Tb3Au3Sb4 in I-43d | DFT (r2SCAN) | average vibrational frequency of the terbium atoms 91 cm^-1 | average vibrational frequency of the gold atoms 88 cm^-1 | average vibrational frequency of the antimony atoms 121 cm^-1
NASICON-type magnesium titanium phosphate, holes | HSE06+SOC | thermoelectric power at 300 K and a carrier density of 1e+18 cm⁻³ 617 μV/K | thermoelectric power at 300 K and a carrier density of 1e+19 cm⁻³ 419 μV/K | thermoelectric power at 300 K and a carrier density of 1e+20 cm⁻³ 225 μV/K | thermoelectric power at 300 K and a carrier density of 1e+21 cm⁻³ 48 μV/K
AgIrS2 in P2_1/m | DFT (r2SCAN) | effective longitudinal optical phonon frequency 24 meV
ordered Mn2Ga0.5Al0.5 in P-1 | DFT (r2SCAN) | rms vibrational amplitude of manganese along a single axis at T = 298 K 0.084 angstrom | rms vibrational amplitude of gallium along a single axis at T = 298 K 0.085 angstrom | rms vibrational amplitude of aluminum along a single axis at T = 298 K 0.084 angstrom